Relaxed structures from a DFT study of Hg on Sn's site in SnO2 (P42/mnm)

They can include metastable forms and reference structures, such as a clean host or a free molecule. Learned potentials proposed many of the starting structures, and made any amorphous part.

A periodic cell (HgO80Sn39, charge +1, net moment 1 μB), relaxed in r2SCAN:
120
Lattice="9.5192 -4.7596 -6.4013 -4.7596 -9.5192 6.4013 -9.5192 4.7596 -6.4013" pbc="T T T"
O 0.977 -0.966 -11.077
O 1.478 -3.325 -9.586
O -1.455 -1.457 -9.589
Sn 0.017 -0.018 -9.559
O -3.279 1.439 -9.618
O -3.845 -5.694 -8.006
O -0.927 -3.851 -7.995
O 3.849 -3.845 -7.998
Sn -2.378 -2.39 -7.993
Sn 2.393 -2.391 -7.988
O -3.828 -0.932 -8.005
O 0.937 -0.935 -7.976
O -5.665 0.919 -8.004
O -3.327 -8.072 -6.402
O -1.489 -6.246 -6.4
O 3.305 -6.216 -6.401
Sn -4.764 -4.764 -6.404
Sn -0.001 -4.768 -6.398
Sn 4.763 -4.765 -6.399
O -3.306 -3.313 -6.402
O 1.462 -3.315 -6.391
O 6.222 -3.309 -6.406
O -6.211 -1.46 -6.403
O -1.451 -1.463 -6.402
Sn -4.744 -0.017 -6.404
Sn 0 0 -6.401
O -8.062 1.467 -6.396
O -3.308 1.459 -6.412
O -5.669 -8.618 -4.786
O -0.941 -8.594 -4.802
O 3.85 -8.581 -4.809
Sn -7.163 -7.121 -4.818
Sn -2.38 -7.134 -4.771
Sn 2.379 -7.139 -4.801
Sn 7.141 -7.148 -4.771
O -3.839 -5.692 -4.804
O 0.916 -5.687 -4.798
O 5.697 -5.688 -4.804
O -0.929 -3.853 -4.804
O -5.689 -3.845 -4.802
O 3.844 -3.835 -4.792
Sn -7.138 -2.379 -4.801
Sn -2.377 -2.389 -4.811
Sn 2.381 -2.381 -4.795
O -8.591 -0.918 -4.8
O -3.825 -0.93 -4.8
O 0.924 -0.922 -4.805
O -5.669 0.904 -4.807
Sn -7.104 2.349 -4.788
O -1.435 -10.992 -3.187
Sn -0.008 -9.509 -3.202
Sn 4.752 -9.518 -3.203
O -3.317 -8.051 -3.187
O 1.453 -8.061 -3.202
O 6.216 -8.071 -3.189
O -6.204 -6.238 -3.217
O -1.456 -6.209 -3.188
O 3.304 -6.217 -3.201
Sn -4.761 -4.762 -3.205
Sn 0.001 -4.758 -3.196
Sn 4.768 -4.773 -3.203
Sn -9.527 -4.747 -3.198
O -8.063 -3.302 -3.2
O -3.303 -3.31 -3.213
O 1.444 -3.281 -3.184
O -6.213 -1.459 -3.199
O -1.443 -1.469 -3.214
O -10.976 -1.449 -3.212
Sn -9.511 -0.002 -3.198
Sn -4.751 -0.011 -3.199
O -3.324 1.473 -3.215
Sn 2.344 -11.869 -1.613
O 0.91 -10.424 -1.594
O -5.683 -8.597 -1.596
O -0.935 -8.589 -1.601
O 3.831 -8.601 -1.601
Sn -7.141 -7.139 -1.606
Sn -2.382 -7.13 -1.59
Sn 2.378 -7.14 -1.6
O -8.603 -5.684 -1.609
O -3.83 -5.666 -1.597
O 0.929 -5.674 -1.599
O -10.456 -3.831 -1.597
O -5.676 -3.832 -1.603
O -0.921 -3.827 -1.597
Sn -11.901 -2.371 -1.63
Sn -7.139 -2.38 -1.6
Sn -2.379 -2.385 -1.63
Sn 2.404 -2.399 -1.583
O -8.609 -0.939 -1.592
O -3.818 -0.925 -1.599
O 0.91 -0.901 -1.615
O -1.452 -10.978 0.011
O 3.303 -10.986 -0.005
Sn -0.016 -9.502 0.003
O -3.308 -8.057 0.001
O 1.451 -8.059 0.002
O -10.981 -6.211 0.005
O -6.222 -6.204 -0.01
O -1.454 -6.206 0.001
Sn -9.522 -4.754 -0.002
Sn -4.759 -4.752 -0.003
Sn 0.005 -4.756 0.003
O -8.064 -3.303 0
O -3.27 -3.274 -0.001
O -1.433 -1.447 0.001
Hg 0 0 0
O 0.906 -10.439 1.603
O -5.696 -8.585 1.575
O -0.931 -8.588 1.604
Sn -7.152 -7.128 1.587
Sn -2.382 -7.13 1.592
O -8.608 -5.675 1.597
O -3.833 -5.669 1.594
O -0.915 -3.825 1.605
O -1.48 -10.958 3.217
Sn -4.777 -9.502 3.158
O -3.305 -8.062 3.188
O -6.237 -6.194 3.185
O -5.737 -8.553 4.676

A periodic cell (HgO80Sn39, net moment 2 μB), relaxed in r2SCAN:
120
Lattice="9.5192 -4.7596 -6.4013 -4.7596 -9.5192 6.4013 -9.5192 4.7596 -6.4013" pbc="T T T"
O 0.923 -0.92 -11.207
O 1.499 -3.256 -9.602
O -1.456 -1.463 -9.602
Sn 0 -0.007 -9.602
O -3.307 1.46 -9.602
O -3.839 -5.691 -7.997
O 3.839 -3.828 -7.997
Sn -2.396 -2.368 -8.001
Sn 2.388 -2.367 -7.987
O -3.841 -0.915 -8.005
O 0.923 -0.92 -7.996
O -5.685 0.929 -8.001
O 0.952 -5.707 -7.905
O -0.952 -3.812 -7.905
O -3.309 -8.07 -6.394
O -1.46 -6.224 -6.391
O 3.319 -6.226 -6.397
Sn -4.759 -4.764 -6.402
Sn 0 -4.76 -6.371
Sn 4.759 -4.755 -6.402
Sn 9.511 -4.761 -6.401
O -3.319 -3.294 -6.396
O 1.459 -3.296 -6.391
O 6.216 -3.302 -6.4
O -6.2 -1.465 -6.406
O -1.473 -1.444 -6.396
Sn -4.76 0.005 -6.401
Sn -0.008 -0.001 -6.401
O -8.06 1.464 -6.411
O -3.303 1.458 -6.402
O -8.568 -0.948 -4.897
O -5.689 -8.6 -4.798
O -0.919 -8.597 -4.801
O 3.842 -8.599 -4.798
Sn -7.139 -7.139 -4.8
Sn -2.379 -7.145 -4.797
Sn 2.388 -7.142 -4.799
Sn 7.123 -7.127 -4.801
O -3.834 -5.688 -4.802
O 0.93 -5.687 -4.787
O 5.679 -5.674 -4.797
O -5.679 -3.845 -4.797
O -0.93 -3.832 -4.787
O 3.834 -3.831 -4.802
Sn -7.123 -2.392 -4.801
Sn -2.388 -2.377 -4.799
Sn 2.378 -2.374 -4.797
O -3.842 -0.92 -4.798
O 0.919 -0.922 -4.8
O -5.68 0.931 -4.806
Sn -7.131 2.393 -4.815
O -1.451 -10.968 -3.2
Sn 0.006 -9.517 -3.2
Sn 4.767 -9.527 -3.2
O -3.304 -8.068 -3.2
O 1.464 -8.067 -3.2
O 6.219 -8.067 -3.2
O -6.212 -6.22 -3.201
O -1.456 -6.218 -3.201
O 3.31 -6.216 -3.201
Sn -9.519 -4.753 -3.2
Sn -4.752 -4.771 -3.2
Sn 0 -4.76 -3.2
Sn 4.752 -4.748 -3.2
O -8.063 -3.296 -3.2
O -3.31 -3.303 -3.2
O 1.456 -3.301 -3.2
O -11.018 -1.504 -3.2
O -6.219 -1.452 -3.2
O -1.465 -1.452 -3.2
Hg -9.519 0 -3.2
Sn -4.767 0.008 -3.2
Sn -0.007 -0.002 -3.2
O -3.305 1.458 -3.2
Sn 2.38 -11.899 -1.6
O 0.926 -10.444 -1.6
O -5.689 -8.6 -1.603
O -0.919 -8.597 -1.601
O 3.842 -8.599 -1.603
Sn -7.139 -7.139 -1.601
Sn -2.379 -7.145 -1.604
Sn 2.388 -7.142 -1.602
O -8.59 -5.679 -1.603
O -3.834 -5.688 -1.599
O 0.93 -5.687 -1.614
O -10.442 -3.84 -1.595
O -5.679 -3.846 -1.604
O -0.93 -3.832 -1.614
Sn -11.908 -2.393 -1.586
Sn -7.123 -2.392 -1.6
Sn -2.388 -2.377 -1.602
Sn 2.378 -2.374 -1.604
O -3.842 -0.92 -1.603
O 0.919 -0.922 -1.6
O -1.45 -10.968 0.008
O 3.303 -10.977 0.001
Sn 0.008 -9.518 0
O -3.309 -8.07 -0.007
O 1.472 -8.075 -0.005
O -10.969 -6.208 -0.007
O -6.216 -6.217 -0.001
O -1.46 -6.224 -0.01
Sn -9.511 -4.758 0
Sn -4.759 -4.764 0.001
Sn 0 -4.76 -0.029
O -8.047 -3.315 0.005
O -3.319 -3.294 -0.004
O -1.472 -1.444 -0.005
O -0.952 -3.812 1.504
O 0.929 -10.439 1.604
O -5.685 -8.594 1.601
O -0.923 -8.599 1.595
Sn -2.388 -7.153 1.586
Sn -7.14 -7.139 1.601
O -8.594 -5.685 1.601
O -3.839 -5.691 1.596
O -1.455 -10.97 3.201
O -3.308 -8.071 3.201
O -6.214 -6.217 3.201
O -5.685 -8.594 4.801

A periodic cell (HgO80Sn39, charge -1, net moment 1 μB), relaxed in r2SCAN:
120
Lattice="9.5192 -4.7596 -6.4013 -4.7596 -9.5192 6.4013 -9.5192 4.7596 -6.4013" pbc="T T T"
O 0.995 -0.995 -10.996
O 1.509 -3.371 -9.566
O -1.473 -1.467 -9.581
Sn 0.017 -0.017 -9.579
O -3.336 1.478 -9.591
O -3.84 -5.678 -8.013
O -0.921 -3.838 -7.998
O 3.84 -3.85 -7.984
Sn -2.387 -2.386 -7.998
Sn 2.391 -2.387 -7.991
O -3.846 -0.928 -8.001
O 0.935 -0.934 -7.966
O -5.695 0.918 -7.997
O -3.258 -8.018 -6.402
O -1.453 -6.208 -6.4
O 3.307 -6.217 -6.401
Sn -4.765 -4.774 -6.403
Sn 0.001 -4.76 -6.399
Sn 4.776 -4.767 -6.399
O -3.31 -3.314 -6.402
O 1.463 -3.313 -6.393
O 6.22 -3.304 -6.405
O -6.216 -1.459 -6.403
O -1.465 -1.461 -6.402
Sn -4.763 -0.001 -6.403
Sn 0 0 -6.401
O -8.063 1.463 -6.397
O -3.316 1.462 -6.409
O -0.919 -8.591 -4.788
O 3.843 -8.578 -4.81
Sn -7.137 -7.145 -4.801
Sn -2.378 -7.137 -4.788
Sn 2.379 -7.139 -4.803
Sn 7.139 -7.145 -4.788
O -3.836 -5.679 -4.795
O 0.922 -5.69 -4.801
O 5.677 -5.69 -4.79
O -5.684 -3.835 -4.805
O -0.924 -3.84 -4.802
O 3.837 -3.842 -4.807
Sn -7.138 -2.379 -4.801
Sn -2.387 -2.385 -4.805
Sn 2.382 -2.379 -4.798
O -8.595 -0.928 -4.804
O -3.844 -0.927 -4.803
O 0.924 -0.923 -4.814
O -5.7 0.907 -4.812
Sn -7.133 2.377 -4.776
O -5.714 -8.566 -4.663
O -1.387 -11.024 -3.166
Sn 0.008 -9.528 -3.198
Sn 4.747 -9.518 -3.207
O 1.458 -8.062 -3.201
O 6.207 -8.072 -3.197
O -3.295 -8.045 -3.179
O -6.241 -6.186 -3.191
O -1.448 -6.207 -3.196
O 3.3 -6.215 -3.2
Sn -9.511 -4.765 -3.202
Sn -4.767 -4.761 -3.2
Sn 0.007 -4.757 -3.201
Sn 4.752 -4.754 -3.199
O -8.059 -3.304 -3.201
O -3.312 -3.312 -3.205
O 1.481 -3.333 -3.21
O -6.217 -1.457 -3.2
O -1.465 -1.474 -3.222
O -10.967 -1.446 -3.204
Sn -9.507 -0.001 -3.194
Sn -4.768 0.009 -3.203
O -3.373 1.505 -3.235
O 0.954 -0.953 -1.738
Sn 2.374 -11.896 -1.625
O 0.94 -10.426 -1.589
O -5.684 -8.596 -1.587
O -0.915 -8.592 -1.598
O 3.835 -8.591 -1.597
Sn -7.141 -7.14 -1.603
Sn -2.373 -7.134 -1.596
Sn 2.378 -7.14 -1.6
O -8.596 -5.677 -1.594
O -3.836 -5.679 -1.599
O 0.925 -5.684 -1.596
O -10.437 -3.829 -1.611
O -5.682 -3.829 -1.6
O -0.923 -3.841 -1.606
Sn -11.899 -2.374 -1.613
Sn -7.139 -2.38 -1.598
Sn -2.382 -2.382 -1.613
Sn 2.378 -2.374 -1.599
O -8.603 -0.94 -1.591
O -3.84 -0.928 -1.613
O -1.443 -10.981 0.008
O 3.304 -10.982 -0.004
Sn 0.004 -9.518 0.002
O -3.295 -8.058 0.001
O 1.456 -8.06 0.002
O -10.979 -6.215 0.004
O -6.222 -6.206 -0.008
O -1.45 -6.205 0.001
Sn -9.536 -4.752 -0.002
Sn -4.761 -4.759 -0.002
Sn 0.005 -4.745 0.003
O -8.066 -3.302 0
O -3.306 -3.311 -0.001
O -1.501 -1.501 0.001
Hg 0 0 0
O 0.936 -10.437 1.596
O -5.695 -8.585 1.565
O -0.913 -8.591 1.6
Sn -7.15 -7.132 1.59
Sn -2.373 -7.133 1.597
O -8.6 -5.669 1.583
O -3.838 -5.681 1.597
O -0.919 -3.841 1.613
O -1.423 -10.997 3.191
Sn -4.776 -9.502 3.178
O -3.286 -8.052 3.18
O -6.268 -6.148 3.165
O -5.755 -8.524 4.595
